TiSiO4 [F-43m] was studied in PBE, where its effective mass of electrons equals 3.53 m_e.